Relaxed structures from a DFT study of interstitial O at the C core of the 90° Shockley partial in SiC (F-43m)

They can include metastable forms and reference structures, such as a clean host or a free molecule. Learned potentials proposed many of the starting structures, and made any amorphous part.

The defect in the dipole's cell (C288OSi288, charge +2), relaxed in r2SCAN:
577
Lattice="15.0888 -15.1411 0.0158 16.9147 15.1411 -0.0209 0 0 12.3218" pbc="T T T"
C 15.702 -12.925 0.016
Si 17.457 -12.281 0.015
C 12.047 -10.42 0.013
C 17.389 -10.395 0.009
Si 13.835 -9.776 0.012
C 8.443 -7.891 0.017
C 13.821 -7.884 0.008
Si 15.608 -7.251 0.007
C 15.647 -5.361 0.007
Si 22.682 -4.8 0.007
Si 6.602 -4.695 0.011
Si 12.091 -4.715 0.003
Si 17.434 -4.73 0.004
C 22.724 -2.919 0.004
C 6.526 -2.804 0.008
C 12.197 -2.825 0.003
C 17.545 -2.84 0.004
Si 2.88 -2.192 0.013
Si 14.036 -2.197 0.006
C 2.612 -0.305 0.038
C 14.296 -0.313 0.009
Si 0.813 0.327 0.012
Si 16.095 0.325 0.002
Si 6.052 0.363 0.019
C 27.255 2.145 0.002
C 16.271 2.214 0
Si 18.067 2.847 -0.004
Si 23.526 2.778 0.01
Si 29.042 2.833 -0.002
Si 12.817 2.896 -0.001
C 18.145 4.738 -0.002
C 23.542 4.69 0.005
C 12.862 4.764 0
Si 25.348 5.324 0.001
Si 14.623 5.376 -0.002
Si 19.939 5.363 -0.002
C 9.336 7.244 -0.009
C 14.633 7.259 -0.003
C 19.962 7.26 -0.003
Si 11.105 7.829 -0.004
Si 16.399 7.889 -0.006
Si 21.751 7.895 -0.002
C 11.09 9.69 0.003
C 16.363 9.779 -0.009
C 21.73 9.793 -0.007
Si 18.131 10.412 -0.009
C 18.031 12.303 -0.014
Si 24.475 -2.384 0.054
Si 10.91 0.5 0.14
C 24.883 -0.547 0.287
C 26.222 -0.46 0.989
Si 8.811 0.506 1.169
C 20.028 -10.361 1.531
Si 16.507 -9.765 1.55
C 11.127 -7.895 1.549
C 16.492 -7.88 1.547
C 21.772 -7.873 1.536
Si 12.929 -7.253 1.549
Si 23.539 -7.292 1.546
Si 18.263 -7.242 1.544
C 12.968 -5.354 1.549
C 18.299 -5.359 1.545
C 7.55 -5.301 1.547
Si 9.368 -4.663 1.509
Si 14.775 -4.727 1.548
Si 20.071 -4.74 1.543
C 20.167 -2.853 1.544
C 9.411 -2.735 1.45
Si 26.966 -2.446 1.525
Si 11.338 -2.153 1.528
Si 16.706 -2.199 1.546
Si 21.934 -2.248 1.545
C 22.172 -0.36 1.527
C 16.954 -0.313 1.538
Si 18.785 0.318 1.521
Si 30.178 0.326 1.521
C 3.258 2.233 1.536
C 13.641 2.22 1.54
C 18.953 2.206 1.529
C 8.444 2.321 1.467
Si 20.773 2.816 1.525
Si 4.982 2.909 1.518
Si 10.195 2.946 1.524
Si 15.416 2.852 1.54
C 26.246 4.635 1.547
C 15.489 4.74 1.538
C 20.837 4.718 1.533
C 10.215 4.798 1.535
Si 22.64 5.343 1.544
Si 6.693 5.407 1.507
Si 11.985 5.376 1.538
Si 17.267 5.372 1.536
C 11.988 7.243 1.543
C 17.287 7.264 1.535
C 22.662 7.258 1.538
Si 13.747 7.865 1.536
Si 19.068 7.896 1.535
C 13.716 9.755 1.532
C 19.04 9.793 1.532
Si 15.471 10.392 1.529
Si 20.823 10.435 1.532
C 15.374 12.285 1.52
Si 17.121 12.934 1.524
C 16.88 14.825 1.527
C 13.042 -12.934 1.56
Si 14.817 -12.289 1.557
C 14.734 -10.404 1.553
Si 11.128 -9.808 1.554
Si 7.542 -7.233 1.556
C 23.538 -5.434 1.55
Si 25.298 -4.891 1.566
C 25.283 -3.059 1.585
C 3.825 -2.809 1.555
C 14.886 -2.834 1.551
Si 5.614 -2.142 1.569
C 5.336 -0.255 1.615
C 11.753 -0.3 1.59
Si 3.485 0.348 1.567
Si 13.495 0.328 1.56
Si 23.915 0.251 1.621
C 24.363 2.111 1.585
Si 26.258 2.696 1.554
C 26.172 -0.383 2.377
C 9.089 -0.277 2.894
Si 8.602 -2.104 3.022
Si 7.576 2.951 3.015
C 7.577 4.808 3.041
C 15.716 -12.922 3.095
Si 17.471 -12.277 3.096
C 12.043 -10.428 3.096
C 17.397 -10.393 3.089
Si 13.836 -9.777 3.092
Si 19.154 -9.747 3.082
C 8.439 -7.897 3.094
C 13.822 -7.888 3.089
C 19.141 -7.869 3.083
Si 10.232 -7.236 3.084
Si 15.61 -7.25 3.087
Si 20.905 -7.249 3.079
C 15.652 -5.361 3.086
C 20.929 -5.373 3.084
C 10.256 -5.309 3.072
Si 22.692 -4.788 3.089
Si 12.08 -4.706 3.088
Si 17.44 -4.724 3.085
Si 6.653 -4.637 3.092
C 22.751 -2.907 3.091
C 27.867 -2.891 3.089
C 12.165 -2.808 3.097
C 17.554 -2.836 3.086
C 6.647 -2.669 3.092
Si 24.499 -2.375 3.117
Si 2.875 -2.194 3.09
Si 14.024 -2.191 3.091
Si 19.349 -2.205 3.089
C 24.857 -0.495 3.079
C 2.626 -0.303 3.091
C 14.293 -0.307 3.111
C 19.599 -0.319 3.092
C 29.353 -0.343 3.07
Si 0.834 0.329 3.077
Si 10.861 0.346 3.091
Si 16.098 0.327 3.087
Si 21.412 0.304 3.1
C 27.255 2.11 3.134
C 11.01 2.238 3.059
C 16.276 2.216 3.076
C 21.638 2.187 3.091
C 5.82 2.357 3.07
Si 18.072 2.848 3.071
Si 23.477 2.789 3.12
Si 29.053 2.832 3.085
Si 12.783 2.852 3.074
C 12.843 4.736 3.078
C 18.151 4.741 3.073
C 23.53 4.693 3.098
Si 25.338 5.317 3.082
Si 9.339 5.401 3.07
Si 14.614 5.361 3.076
Si 19.945 5.368 3.074
C 14.627 7.247 3.075
C 9.338 7.261 3.075
C 19.972 7.272 3.073
Si 11.108 7.839 3.089
Si 16.396 7.881 3.074
Si 21.766 7.911 3.076
C 11.096 9.705 3.1
C 16.361 9.774 3.071
C 21.761 9.832 3.072
Si 12.839 10.328 3.08
Si 18.129 10.409 3.07
C 18.029 12.3 3.065
Si 14.51 12.903 3.063
Si 6.015 0.506 3.216
Si 27.616 0.275 3.262
Si 8.106 0.512 4.251
C 8.434 2.324 4.549
C 13.053 -12.941 4.639
Si 14.827 -12.289 4.638
C 14.735 -10.405 4.633
C 20.03 -10.354 4.631
Si 11.127 -9.8 4.634
Si 16.509 -9.764 4.63
C 11.128 -7.892 4.624
C 16.493 -7.878 4.627
C 21.783 -7.863 4.618
Si 12.929 -7.254 4.627
Si 23.55 -7.271 4.628
Si 7.539 -7.234 4.633
Si 18.266 -7.239 4.624
C 12.969 -5.358 4.623
C 18.305 -5.354 4.625
C 23.558 -5.399 4.634
C 7.548 -5.305 4.631
Si 9.364 -4.666 4.623
Si 14.774 -4.729 4.624
Si 20.081 -4.731 4.627
C 3.81 -2.828 4.624
C 14.886 -2.841 4.624
C 20.19 -2.842 4.628
C 9.402 -2.737 4.62
Si 16.697 -2.2 4.621
Si 21.978 -2.236 4.644
Si 5.58 -2.143 4.629
C 22.332 -0.357 4.642
C 16.93 -0.313 4.62
Si 13.43 0.339 4.647
Si 18.723 0.326 4.612
Si 30.226 0.319 4.627
C 3.254 2.234 4.626
C 13.63 2.221 4.618
C 18.93 2.216 4.616
Si 26.263 2.745 4.648
Si 15.413 2.847 4.615
Si 20.743 2.843 4.623
Si 4.98 2.917 4.622
Si 10.19 2.901 4.596
C 15.488 4.737 4.616
C 20.824 4.735 4.62
C 26.244 4.661 4.624
C 10.212 4.77 4.604
Si 6.699 5.41 4.592
Si 11.981 5.366 4.619
Si 17.267 5.368 4.615
Si 22.63 5.351 4.631
C 11.987 7.237 4.625
C 17.286 7.26 4.614
C 22.658 7.262 4.621
Si 13.75 7.857 4.618
Si 19.067 7.891 4.614
C 13.723 9.741 4.617
C 19.036 9.785 4.61
Si 15.476 10.388 4.614
Si 20.817 10.425 4.611
C 15.384 12.283 4.609
Si 17.133 12.93 4.609
C 16.921 14.824 4.606
Si 25.316 -4.823 4.661
C 25.323 -2.928 4.688
Si 27.044 -2.377 4.663
Si 11.294 -2.155 4.651
O 27.137 -0.551 4.727
C 5.165 -0.281 4.683
C 11.571 -0.27 4.694
Si 3.426 0.34 4.65
C 24.41 2.12 4.673
Si 24.242 0.229 4.778
C 7.825 -0.283 5.961
Si 8.321 -2.138 6.094
C 19.56 -0.318 6.138
Si 21.373 0.302 6.127
C 27.245 2.102 6.145
C 5.871 2.26 6.146
Si 7.586 2.937 6.102
C 7.576 4.796 6.125
Si 9.341 5.388 6.142
C 9.34 7.248 6.148
C 15.714 -12.924 6.18
Si 17.466 -12.277 6.178
C 12.04 -10.429 6.173
C 17.395 -10.392 6.171
Si 13.832 -9.778 6.173
Si 19.149 -9.736 6.164
C 8.435 -7.891 6.173
C 13.818 -7.887 6.168
C 19.138 -7.861 6.163
Si 15.607 -7.251 6.167
Si 10.234 -7.245 6.164
Si 20.906 -7.247 6.16
C 15.645 -5.362 6.166
C 20.932 -5.372 6.165
C 10.269 -5.334 6.15
Si 22.699 -4.784 6.179
Si 6.601 -4.694 6.17
Si 12.088 -4.718 6.162
Si 17.432 -4.727 6.164
C 22.767 -2.905 6.187
C 27.883 -2.935 6.182
C 6.526 -2.803 6.168
C 12.193 -2.827 6.161
C 17.538 -2.839 6.161
Si 2.886 -2.193 6.175
Si 14.03 -2.198 6.163
Si 19.329 -2.205 6.156
C 2.629 -0.306 6.201
C 14.286 -0.315 6.164
C 29.391 -0.339 6.168
Si 0.84 0.328 6.184
Si 16.08 0.325 6.154
Si 27.61 0.251 6.199
Si 6.052 0.364 6.18
C 16.266 2.214 6.159
C 21.622 2.189 6.159
C 11.066 2.346 6.152
Si 23.467 2.778 6.207
Si 29.042 2.827 6.156
Si 12.818 2.895 6.158
Si 18.061 2.851 6.158
C 18.143 4.741 6.159
C 23.525 4.689 6.175
C 12.864 4.763 6.159
Si 25.33 5.324 6.162
Si 14.625 5.374 6.158
Si 19.936 5.368 6.163
C 14.636 7.255 6.159
C 19.96 7.262 6.159
Si 11.104 7.845 6.166
Si 16.402 7.885 6.156
Si 21.75 7.894 6.161
C 11.091 9.718 6.184
C 16.368 9.774 6.154
C 21.73 9.793 6.154
Si 12.845 10.326 6.167
Si 18.135 10.409 6.153
C 18.039 12.3 6.151
Si 14.51 12.9 6.162
Si 24.521 -2.335 6.291
Si 10.911 0.499 6.299
C 24.953 -0.512 6.603
Si 8.811 0.506 7.328
C 26.552 -0.511 7.442
C 9.41 -2.735 7.61
C 8.444 2.32 7.627
C 13.049 -12.936 7.712
Si 14.818 -12.288 7.717
C 14.734 -10.405 7.712
C 20.028 -10.364 7.692
Si 11.121 -9.807 7.714
Si 16.505 -9.767 7.71
C 11.124 -7.894 7.707
C 16.488 -7.882 7.707
C 21.774 -7.879 7.695
Si 12.926 -7.255 7.71
Si 23.543 -7.299 7.704
Si 7.54 -7.231 7.716
Si 18.259 -7.247 7.704
C 12.964 -5.356 7.708
C 18.29 -5.365 7.703
C 23.544 -5.45 7.708
C 7.549 -5.3 7.707
Si 9.367 -4.662 7.669
Si 14.769 -4.729 7.707
Si 20.061 -4.75 7.703
C 20.142 -2.865 7.697
C 3.828 -2.81 7.719
C 14.875 -2.837 7.709
Si 21.907 -2.268 7.705
Si 26.955 -2.341 7.703
Si 11.337 -2.153 7.688
Si 16.687 -2.201 7.702
Si 5.615 -2.142 7.731
C 22.106 -0.374 7.654
C 16.907 -0.314 7.7
Si 3.49 0.347 7.734
Si 13.494 0.326 7.721
Si 18.711 0.323 7.685
Si 30.212 0.319 7.701
C 3.26 2.231 7.7
C 13.641 2.218 7.7
C 18.931 2.211 7.7
Si 26.236 2.716 7.701
Si 15.415 2.85 7.702
Si 20.752 2.832 7.708
Si 4.983 2.907 7.68
Si 10.195 2.945 7.684
C 15.489 4.738 7.7
C 20.827 4.729 7.706
C 26.232 4.651 7.69
C 10.216 4.797 7.694
Si 22.634 5.342 7.719
Si 6.694 5.403 7.667
Si 11.986 5.374 7.697
Si 17.267 5.371 7.7
C 11.99 7.241 7.702
C 17.287 7.263 7.698
C 22.66 7.258 7.703
Si 13.75 7.861 7.701
Si 19.068 7.897 7.699
C 13.725 9.741 7.704
C 19.041 9.792 7.696
Si 15.475 10.388 7.697
Si 20.824 10.435 7.695
C 15.387 12.276 7.693
Si 17.128 12.931 7.692
C 16.906 14.822 7.692
Si 25.291 -4.853 7.761
C 25.265 -3.008 7.825
C 5.339 -0.255 7.778
C 11.752 -0.301 7.751
C 24.351 2.1 7.768
Si 23.865 0.227 7.934
C 9.089 -0.277 9.055
Si 27.416 0.274 9.092
C 17.39 -10.4 9.25
Si 19.147 -9.759 9.242
C 13.82 -7.888 9.248
C 19.127 -7.886 9.243
Si 15.605 -7.254 9.246
Si 20.89 -7.275 9.238
Si 10.234 -7.232 9.244
C 15.643 -5.365 9.245
C 20.898 -5.417 9.241
C 10.256 -5.307 9.232
Si 22.661 -4.854 9.239
Si 12.08 -4.705 9.249
Si 17.427 -4.733 9.243
C 22.667 -3.028 9.229
C 27.852 -2.905 9.24
C 17.529 -2.845 9.241
Si 19.313 -2.218 9.237
Si 8.603 -2.105 9.184
C 19.526 -0.328 9.229
C 29.286 -0.338 9.174
Si 0.831 0.327 9.246
Si 21.315 0.276 9.189
C 11.009 2.237 9.22
C 16.271 2.215 9.244
C 27.235 2.161 9.207
C 5.819 2.353 9.232
Si 12.784 2.85 9.235
Si 29.03 2.827 9.221
Si 7.575 2.947 9.176
Si 18.065 2.85 9.242
C 12.843 4.732 9.237
C 18.148 4.743 9.24
C 7.576 4.803 9.202
Si 25.341 5.326 9.239
Si 9.339 5.395 9.23
Si 14.613 5.359 9.24
Si 19.941 5.372 9.243
C 14.629 7.244 9.24
C 9.337 7.25 9.235
C 19.97 7.274 9.239
Si 11.107 7.834 9.246
Si 16.396 7.881 9.239
Si 21.766 7.913 9.241
C 16.363 9.771 9.236
C 21.761 9.833 9.235
Si 12.828 10.348 9.237
Si 18.13 10.409 9.235
C 18.031 12.299 9.231
Si 14.474 12.914 9.213
C 15.71 -12.925 9.257
Si 17.465 -12.282 9.258
C 12.044 -10.424 9.25
Si 13.832 -9.779 9.25
C 8.439 -7.89 9.253
Si 6.654 -4.637 9.254
C 12.163 -2.807 9.259
C 6.648 -2.67 9.255
Si 2.875 -2.195 9.254
Si 14.021 -2.192 9.254
C 2.625 -0.304 9.258
C 14.286 -0.308 9.279
Si 10.861 0.345 9.253
Si 16.086 0.326 9.258
C 21.637 2.165 9.252
Si 23.505 2.765 9.305
C 23.534 4.684 9.27
C 11.095 9.689 9.26
Si 24.345 -2.362 9.361
Si 6.015 0.503 9.38
C 23.838 -0.53 9.745
Si 8.106 0.511 10.414
C 22.31 -0.506 10.548
C 26.726 -0.381 10.63
Si 21.896 -2.332 10.749
Si 26.948 -2.275 10.745
Si 30.146 0.313 10.744
C 8.434 2.322 10.711
C 13.027 -12.941 10.79
Si 14.807 -12.296 10.794
C 14.728 -10.41 10.792
C 20.024 -10.361 10.792
Si 11.145 -9.78 10.79
Si 16.501 -9.771 10.79
C 11.137 -7.877 10.784
C 16.484 -7.886 10.787
C 21.773 -7.88 10.779
Si 18.254 -7.253 10.783
Si 23.541 -7.291 10.79
Si 7.542 -7.235 10.795
Si 12.934 -7.247 10.787
C 12.971 -5.354 10.784
C 18.283 -5.373 10.783
C 23.539 -5.433 10.792
C 7.55 -5.305 10.794
Si 25.298 -4.851 10.804
Si 20.053 -4.766 10.778
Si 9.366 -4.665 10.785
Si 14.775 -4.729 10.786
C 25.276 -2.996 10.827
C 20.13 -2.888 10.776
C 3.809 -2.828 10.787
C 14.886 -2.84 10.788
C 9.403 -2.737 10.782
Si 11.295 -2.155 10.814
Si 16.696 -2.202 10.786
Si 5.58 -2.143 10.792
C 5.163 -0.281 10.847
C 16.934 -0.316 10.79
Si 3.422 0.339 10.814
Si 13.43 0.338 10.814
Si 18.73 0.321 10.774
C 24.539 2.14 10.841
C 3.249 2.231 10.788
C 13.628 2.221 10.783
C 18.936 2.211 10.781
Si 15.411 2.847 10.781
Si 20.756 2.83 10.776
Si 26.321 2.81 10.778
Si 4.976 2.912 10.783
Si 10.189 2.899 10.758
C 15.486 4.737 10.78
C 20.83 4.728 10.783
C 26.274 4.705 10.777
C 10.211 4.767 10.767
Si 6.694 5.399 10.753
Si 11.981 5.361 10.778
Si 17.265 5.369 10.78
Si 22.636 5.351 10.792
C 11.988 7.227 10.781
C 17.285 7.26 10.778
C 22.66 7.263 10.783
Si 13.746 7.861 10.778
Si 19.066 7.893 10.778
C 13.718 9.747 10.774
C 19.036 9.786 10.774
Si 15.468 10.396 10.771
Si 20.817 10.426 10.773
C 15.37 12.29 10.762
Si 17.116 12.934 10.766
C 16.878 14.826 10.758
C 11.571 -0.27 10.859
Si 24.949 0.257 10.922
C 7.825 -0.284 12.124
Si 21.502 0.272 12.216
Si 27.54 0.274 12.152
Si 19.144 -9.74 12.324
C 19.132 -7.867 12.324
Si 20.899 -7.256 12.319
Si 10.24 -7.242 12.326
C 20.918 -5.383 12.323
C 10.272 -5.332 12.313
C 27.848 -2.898 12.299
Si 19.341 -2.216 12.315
Si 8.322 -2.138 12.256
C 19.642 -0.332 12.271
C 29.32 -0.342 12.314
C 21.68 2.166 12.289
C 5.87 2.259 12.308
C 11.065 2.347 12.314
Si 7.584 2.935 12.264
C 7.574 4.793 12.288
Si 9.339 5.385 12.306
Si 12.827 10.337 12.305
Si 14.482 12.91 12.299
